Calculated properties

[r2SCAN] amorphous Ga-Zn-O with Ga:Zn = 5:1, Ga atom (bonded to 5 O; 3.92 Å from the defect) at interstitial H (charge -1; as H on metal; nearest metals Ga at 1.5 Å, Ga at 2.5 Å, Ga at 2.8 Å, Ga at 2.9 Å and Ga at 2.9 Å) (remark: not checked against measurements; a learned potential made the glass; usually not the lowest form at this charge; includes a lasting rearrangement of the glass; without the cell's charged background, about 0.2 eV higher per unit of positive charge; with the core hole its sign may differ): initial-state Ga 1s binding-energy shift (relative to its element's mean in the defect-free film) = -0.40 eV, initial-state Ga 1s binding-energy shift (relative to the same atom without the defect) = -0.36 eV
[PW6B95-D3(BJ)//ωB97X-D3(BJ)] reactant complex of the gas-phase ligand exchange SiH3N(CH3)2 + Ga(CH3)3 → SiH2(CH3)(N(CH3)2) + GaH(CH3)2, singlet state (remark: not checked against measurements): enthalpy at 298 K relative to the separated reactants = -61.8 kJ/mol
[ωB97M-V//ωB97X-D3(BJ)] gaseous Cu(nacnac)(NCMe), name: (acetonitrile)(N,N'-dimethyl-2,4-pentanediiminato)copper (remark: not checked against measurements): vertical ionization energy = 6.51 eV, adiabatic ionization energy (the cation is rearranged) = 5.91 eV
[rev-vdW-DF2] the reaction Al(iPr-amd)* → Al* + iPr-amd* on Al/Cu-terminated η2-CuAl(001) (axes b < c < a), iPr-amd: N,N'-diisopropylacetamidinate: Al-N distance in the transition state (breaking bond) = 2.53 Å, magnitude of the transition state's imaginary frequency (rigid slab) = 94 cm-1, net Bader charge on the adsorbate in the transition state = -0.49 e, zero-point correction to the forward barrier = -0.01 eV
[harmonic transition-state theory on optB88-vdW//rev-vdW-DF2] reaction Ni(iPr-amd)2* + H* → Ni(iPr-amd)* + HiPr-amd* on Ni/Si-terminated NiSi(010) (axes b < a < c), HiPr-amd: N,N'-diisopropylacetamidine, iPr-amd: N,N'-diisopropylacetamidinate (remark: the same calculation in rev-vdW-DF2 missed its lab check on barriers; the barrier may be far too high, as the path may not begin at the reactant's lowest pose; only an estimate, as no saddle converged): log10 of the backward rate constant in s⁻¹ (300 °C, per site at unit coverages) = -15.7
[HSE06] w-AlN, Mg–H defect pair (Mg(Al)–H(i)), charge +1, spin 1/2, about Cs symmetry, nucleus: N with 3 Al at 1.91 Å and 1 Mg at 2.23 Å, with the most spin: net p spin on the atom (in its PAW sphere) = 0.415 electrons
[G0W0@ωB97X-D3(BJ)//ωB97X-D3(BJ)] gaseous IrCl(OH), name: chloro(hydroxo)iridium (remark: not checked against measurements): binding energy of occupied level 19 (counted from the highest, with levels of like energy grouped) = 30.8 eV, binding energy of occupied level 20 (counted from the highest, with levels of like energy grouped) = 31.5 eV
[HSE06] oxygen vacancy in amorphous indium–tantalum oxide (In:Ta atomic ratio 5:1), averaged over sites (remark: a learned potential made the glass; not checked against measurements; the RPA puts such levels lower in energy; single trapped electrons weren't searched, and may be lower in hybrids; at some sites another trap is over 1 eV lower): transition level below conduction band (+2/0, with both charges kept at one site) = 0.02 eV
[HSE06-D3(BJ)//r²SCAN+rVV10 with a CCSD(T) cluster correction] H-covered Si(001)-2×1, reaction GeH3SiH3(g) + H* → SiH3* + GeH4(g) (exchange with a surface group; the molecule's Si atom gives one of its own H atoms to the leaving group, and takes the surface's) at a surface Ge atom next to Si, 2.36 nm² cell (remark: not checked against measurements): activation barrier (from the adsorbed state) = 2.21 eV, transition-state energy (relative to the separated reactants) = 1.71 eV, reverse barrier (from the adsorbed products) = 2.29 eV, overall barrier (largest rise from any state to a later one, desorption included) = 2.21 eV
[ωB97M-V/SMD//B3LYP-D4 with no outer waters] [Hg(CH2N5)2(H2O)2] in water, distorted seesaw, singlet, ligand bound by 2 ring N; ligand, in any protonation state: 5-aminotetrazolate: intrinsic atomic orbital charge on Hg = 1.36 e, mean intrinsic atomic orbital charge per 5-aminotetrazolate ligand = -0.68 e, mean intrinsic atomic orbital charge per water ligand = 0.00 e, intrinsic atomic orbital charge on the most positive H = 0.418 e
[r²SCAN+rVV10] germanium (100) surface in the 2×1 reconstruction with one hydrogen atom at each end of every dimer, etch step (*Ge)2(*GeH)GeH + NF2(g) → (*Ge)2(*GeH)Ge• + NHF2(g) (NF2• taking H), 1.28 nm² surface cell (remark: its k-points omit Γ, so the gap may be too wide): highest occupied level of the slab (before the step, relative to vacuum) = -4.92 eV, lowest unoccupied level of the slab (before the step, relative to vacuum) = -3.54 eV, highest occupied level of the slab (after the step, with any gaseous product gone, relative to vacuum) = -4.94 eV
[r²SCAN+rVV10] SiO2(101) (α-cristobalite, 4.9 single silanols/nm²), band of the bend of OH bonded to Si (the higher in wavenumber of 2 such; one mode per cell) at the reacting site after the step Zn-O-H* + Hf(NMe2)4 → Zn-O-Hf(NMe2)3* + HNMe2 (earlier: ZnMe2 binds at O-H and loses Me as CH4, then H2O replaces the grafted group's Me with OH, releasing CH4), cell area 1.6 nm² (remark: such values missed their lab check in r2SCAN+rVV10; the product may have lower forms): harmonic wavenumber = 1182 cm-1, harmonic wavenumber with D in place of H = 867 cm-1
[PBEsol on r²SCAN geometries] Ru2Al3 in No. 139, Cu substitutional on Ru (remark: not checked against measurements): solution energy (against bulk Cu and bulk Ru) = 1.07 eV
[rev-vdW-DF2//r²SCAN+rVV10] clean GaSb(110), neutral Be atom on Ga's site, 1.58 nm² cell (remark: r2SCAN+rVV10 missed its lab check): segregation energy from the sixth atomic layer to the top atomic layer (negative if favourable) = 0.44 eV, segregation energy from the sixth atomic layer to the second atomic layer (negative if favourable) = 0.17 eV, segregation energy from the sixth atomic layer to the third atomic layer (negative if favourable) = 0.03 eV, segregation energy from the sixth atomic layer to the fourth atomic layer (negative if favourable) = 0.01 eV
[r2SCAN] interstitial hydrogen near the interfaces of a Hf0.5Zr0.5O2/SiO2 bilayer dielectric on Si(001), 2.3 Å into the amorphous Hf0.5Zr0.5O2 from interface 2, the first interface of SiO2 with Hf0.5Zr0.5O2, bonded to 1 O at charge +1, bonded to 2 Hf at charge -1, Fermi level at the VBM of Si, against H2 molecules (remark: one site in one model; not checked against measurements): formation energy (charge -1) = 0.47 eV
[TASK] an As vacancy near the interface of pseudomorphic Al0.25Ga0.75As on GaAs(001), 0.7 Å into the GaAs from interface 1, at a site bonded to 4 Ga (remark: one site in one model; the defect moves or rebonds away from this site; not converged with the cell's size; the same calculation in HSE06 missed its lab check): effective correlation energy U (charge -1) = 0.44 eV, effective correlation energy U (charge -2) = -0.43 eV
[DD-PBE0 on HSE06 geometries] o-HfO2 in No. 29, Mg–Ta defect pair (Mg(Hf)–Ta(Hf)), charge 0, spin 1/2, about C1 symmetry, nucleus: Hf with 7 O at 2.01 to 2.24 Å, 2.24 Å from the atom with the most spin (remark: this charge is never the stable one; the electron may be partly the host's own; the isotropic part lacks core polarization): isotropic ¹⁷⁷Hf hyperfine coupling a = -15.3 MHz, axial ¹⁷⁷Hf hyperfine coupling b (A∥ = a + 2b) = -0.69 MHz
[collision-limit rate theory on r²SCAN-D4//ωB97X-D3(BJ)] the gas-phase ligand exchange Mo(CH2CHCH2)4 + AlCl3 → Mo(CH2CHCH2)3Cl + Al(CH2CHCH2)Cl2 (remark: not checked against measurements; no saddle was found, and the real rate may be far lower; one step's saddle wasn't found in DFT): log10 of an upper bound on the rate constant in cm³ molecule⁻¹ s⁻¹ (100 °C, high-pressure limit) = -15.1, log10 of an upper bound on the rate constant in cm³ molecule⁻¹ s⁻¹ (200 °C, high-pressure limit) = -13.2, log10 of an upper bound on the rate constant in cm³ molecule⁻¹ s⁻¹ (300 °C, high-pressure limit) = -12.0, log10 of an upper bound on the rate constant in cm³ molecule⁻¹ s⁻¹ (400 °C, high-pressure limit) = -11.1
[HSE06 on r²SCAN geometries] amorphous In-Ga-O with In:Ga = 1:1, O atom (bonded to 2 In and 1 Ga at 1.93 to 2.11 Å), defect-free, melt-quenched sample 7 (remark: such values missed their lab check; a learned potential made the glass): quadrupole coupling C_Q of ¹⁷O = 5.30 MHz
[optB88-vdW on rev-vdW-DF2 geometries] clean Ru(0001) single-crystal surface, ordered monolayer of the thiol C6HF5S (R-SH → RS* + ½ H2, R = pentafluorophenyl), Γ = 3.17 molecules nm⁻², 2/cell (remark: not checked against measurements; a ring has leant over, and binds through its carbons): reaction energy per molecule (from the uncoated surface and the gas, negative if favourable) = -2.61 eV
[r²SCAN+rVV10] polar orthorhombic (Pca21) HfO2 with Sc on 9.38% of the cation sites and P on 9.38% of the cation sites, stress-free, one quasi-random Hf26Sc3P3O64 cell: mean bond length of P = 1.563 Å
[r²SCAN on HSE06 geometries] wurtzite GaN, Mn–vacancy defect pair (Mn(Ga)–V(Ga)), charge -2, spin 3/2, about Cs symmetry, nucleus: Ga with 4 N at 1.94 to 1.95 Å, 3.2 Å from the atom with the most spin, mean of 2 alike, the lower in isotropic coupling's size of 2 such (remark: may be spin-contaminated; the isotropic part lacks core polarization; in a test radical the isotropic part was over 25% off the all-electron value): isotropic ⁶⁹Ga hyperfine coupling a = 15.1 MHz, axial ⁶⁹Ga hyperfine coupling b (A∥ = a + 2b) = 0.93 MHz
[CCSD(T)//ωB97X-D3(BJ)] gas-phase dissociative ionization e⁻ + Sb(NMe2)3 → Sb(NMe2)2 + NMe2⁺ (rearranged) + 2 e⁻ (remark: not checked against measurements): thermochemical threshold energy at 0 K = 8.17 eV
[r2SCAN] bixbyite In2O3 in No. 206, Mo–O defect pair (Mo(In)–O(i)), charge +3, on the In site with 6 O at 2.13 to 2.23 Å, atom: O with 1 O at 1.46 Å, 1 Mo at 2.01 Å and 1 In at 2.23 Å, part of the defect: Bader charge of O (ground state) = -0.58 e, change in the Bader charge of O (from the perfect crystal) = 0.71 e